Simulation summary

Q: What does TASK on r²SCAN+rVV10 geometries give for a shorted capacitor of polar (Pca21) Hf0.5Zr0.5O2 (001) between W(110) electrodes (8 cation planes thick, ordered alloy, bcc W strained to fit the film, abrupt single-domain model, polarization counted from cubic fluorite, with 1/2 O added and 1/2 H added for each outermost cation at its top interface, at the top electrode) (remark: the same calculation in r2SCAN+rVV10 missed its lab check; includes any change in the interface's bonding)?
A: The change in electron Schottky barrier height on polarization reversal (P away from minus toward the electrode) is 0.09 eV.

Q: What does LDA on r²SCAN+rVV10 geometries give for (001)-oriented polar orthorhombic Hf₀.₅Zr₀.₅O₂ (space group Pca2_1) between short-circuited (111)-oriented rhodium electrodes (8 cation planes thick, ordered alloy, fcc Rh strained to fit the film, abrupt single-domain model, polarization counted from cubic fluorite) (remark: the same calculation in r2SCAN+rVV10 missed its lab check; the electrode is strained by up to 5.4%; includes any change in the interface's bonding)?
A: The change in electron Schottky barrier height on polarization reversal (P away from minus toward the electrode) is -0.23 eV.

Task: estimate the RPBE on r²SCAN+rVV10 geometries result for a shorted capacitor of tetragonal (P4mm) PbTiO3 (001) between Pt(001) electrodes (17 cation planes thick, ending in PbO, at -3% biaxial strain, fcc Pt strained to fit the film, abrupt single-domain model) (remark: the same calculation in r2SCAN+rVV10 missed its lab check; includes any change in the interface's bonding).
Answer: change in electron Schottky barrier height on polarization reversal (P away from minus toward the electrode) 0.76 eV

Task: estimate the LDA on r²SCAN+rVV10 geometries result for a short-circuited Ta(110)/wurtzite AlN(0001)/Ta(110) capacitor (8 cation planes thick, bcc Ta strained to fit the film, abrupt single-domain model) (remark: the same calculation in r2SCAN+rVV10 missed its lab check; includes any change in the interface's bonding).
Answer: change in electron Schottky barrier height on polarization reversal (P away from minus toward the electrode) -0.51 eV

Q: What does RPBE on r²SCAN+rVV10 geometries give for (001)-oriented polar orthorhombic Hf₀.₅Zr₀.₅O₂ (space group Pca2_1) between short-circuited (110)-oriented molybdenum electrodes (8 cation planes thick, ordered alloy, at -2% biaxial strain, bcc Mo strained to fit the film, abrupt single-domain model, polarization counted from cubic fluorite) (remark: the same calculation in r2SCAN+rVV10 missed its lab check; includes any change in the interface's bonding)?
A: The change in electron Schottky barrier height on polarization reversal (P away from minus toward the electrode) is -0.07 eV.

Task: estimate the LDA on r²SCAN+rVV10 geometries result for (001)-oriented polar orthorhombic HfO₂ (space group Pca2_1) between short-circuited oxygen-terminated RuO₂(100) electrodes (8 cation planes thick, rutile RuO2 strained to fit the film, abrupt single-domain model, polarization counted from cubic fluorite) (remark: the same calculation in r2SCAN+rVV10 missed its lab check; an electrode reconstructed; sensitive to spin; includes any change in the interface's bonding).
Answer: change in electron Schottky barrier height on polarization reversal (P away from minus toward the electrode) 1.55 eV

Task: estimate the TASK on r²SCAN+rVV10 geometries result for a tetragonal PbTiO₃(001) thin film (space group P4mm) with silver (001) top and bottom electrodes shorted together (17 cation planes thick, ending in TiO2, fcc Ag strained to fit the film, abrupt single-domain model) (remark: the same calculation in r2SCAN+rVV10 missed its lab check; the electrode is strained by up to 5.0%; carriers spilled into the film in r2SCAN+rVV10, so barriers and fields reflect a pinned band edge, not the interface; includes any change in the interface's bonding).
Answer: change in electron Schottky barrier height on polarization reversal (P away from minus toward the electrode) 1.32 eV

Task: estimate the RPBE on r²SCAN+rVV10 geometries result for a short-circuited TaN(110)/Hf₀.₅Zr₀.₅O₂(001)/TaN(110) capacitor with a ferroelectric Pca2_1 film (8 cation planes thick, ordered alloy, rock-salt TaN strained to fit the film, abrupt single-domain model, polarization counted from cubic fluorite) (remark: the same calculation in r2SCAN+rVV10 missed its lab check; includes any change in the interface's bonding).
Answer: change in electron Schottky barrier height on polarization reversal (P away from minus toward the electrode) 0.60 eV

Q: What does LDA on r²SCAN+rVV10 geometries give for (111)-oriented polar orthorhombic Hf₀.₅Zr₀.₅O₂ (space group Pca2_1) between short-circuited (0001)-oriented ruthenium electrodes (6 cation planes thick, ordered alloy, hcp Ru strained to fit the film, abrupt single-domain model, polarization counted from cubic fluorite, with Si in place of all the outermost cations at its top interface, at the top electrode) (remark: the same calculation in r2SCAN+rVV10 missed its lab check; includes any change in the interface's bonding)?
A: The change in electron Schottky barrier height on polarization reversal (P away from minus toward the electrode) is -0.59 eV.

Q: What does PBEsol with a finer k-mesh on r²SCAN+rVV10 geometries give for a tetragonal BaTiO₃(001) thin film (space group P4mm) with rhodium (001) top and bottom electrodes shorted together (17 cation planes thick, ending in TiO2, fcc Rh strained to fit the film, abrupt single-domain model) (remark: the same calculation in r2SCAN+rVV10 missed its lab check; carriers spilled into the film in r2SCAN+rVV10, so barriers and fields reflect a pinned band edge, not the interface; includes any change in the interface's bonding)?
A: The change in electron Schottky barrier height on polarization reversal (P away from minus toward the electrode) is 0.46 eV.

Task: estimate the PBEsol with a finer k-mesh on r²SCAN+rVV10 geometries result for a short-circuited WSi₂(110)/ZrO₂(001)/WSi₂(110) capacitor with a ferroelectric Pca2_1 film (8 cation planes thick, tetragonal WSi2 strained to fit the film, abrupt single-domain model, polarization counted from cubic fluorite) (remark: the same calculation in r2SCAN+rVV10 missed its lab check; the electrode is strained by up to 7.2%; includes any change in the interface's bonding).
Answer: change in electron Schottky barrier height on polarization reversal (P away from minus toward the electrode) -0.58 eV

Q: What does TASK on r²SCAN+rVV10 geometries give for (001)-oriented polar orthorhombic HfO₂ (space group Pca2_1) between short-circuited (0001)-oriented titanium electrodes (8 cation planes thick, hcp Ti strained to fit the film, abrupt single-domain model, polarization counted from cubic fluorite) (remark: the same calculation in r2SCAN+rVV10 missed its lab check; includes any change in the interface's bonding)?
A: The change in electron Schottky barrier height on polarization reversal (P away from minus toward the electrode) is 0.51 eV.

Task: estimate the TASK on r²SCAN+rVV10 geometries result for (001)-oriented polar orthorhombic HfO₂ (space group Pca2_1) between short-circuited zirconium-terminated ZrN(111) electrodes (8 cation planes thick, rock-salt ZrN strained to fit the film, abrupt single-domain model, polarization counted from cubic fluorite) (remark: the same calculation in r2SCAN+rVV10 missed its lab check; the electrode is strained by up to 6.9%; includes any change in the interface's bonding).
Answer: change in electron Schottky barrier height on polarization reversal (P away from minus toward the electrode) 0.68 eV

Task: estimate the TASK on r²SCAN+rVV10 geometries result for a shorted capacitor of wurtzite Al0.67Sc0.33N (0001) between Ti-ended TiB2(0001) electrodes (8 cation planes thick, ordered alloy with zigzag chains of the rarer cation, AlB2-type TiB2 strained to fit the film, abrupt single-domain model) (remark: the same calculation in r2SCAN+rVV10 missed its lab check; the electrode is strained by up to 6.8%; sensitive to spin; includes any change in the interface's bonding).
Answer: change in electron Schottky barrier height on polarization reversal (P away from minus toward the electrode) -1.36 eV

Task: estimate the r²SCAN+rVV10 result for (111)-oriented polar orthorhombic HfO₂ (space group Pca2_1) between short-circuited molybdenum-terminated MoN(0001) electrodes (6 cation planes thick, NiAs-type MoN strained to fit the film, abrupt single-domain model, polarization counted from cubic fluorite) (remark: this method missed its lab check; the electrode is strained by up to 5.9%; includes any change in the interface's bonding).
Answer: change in electron Schottky barrier height on polarization reversal (P away from minus toward the electrode) 0.09 eV, switching-induced shift of the electron injection barrier, extrapolated to a thick film (P away from minus toward the electrode) 0.10 eV and effective screening length λ_eff 0.013 Å

Task: estimate the PBEsol on r²SCAN+rVV10 geometries result for the Zr(0001)/w-GaN(0001)/Zr(0001) junction in short circuit (8 cation planes thick, hcp Zr strained to fit the film, single domain) (remark: the same calculation in r2SCAN+rVV10 missed its lab check; an electrode reconstructed; an interface reacted; includes any change in the interface's bonding).
Answer: change in electron Schottky barrier height on polarization reversal (P away from minus toward the electrode) -1.17 eV